Compound, Symmetry, Method, Volume [Å³/atom]
Fr3CmSb2O6, P-3m1, r2SCAN, 23.9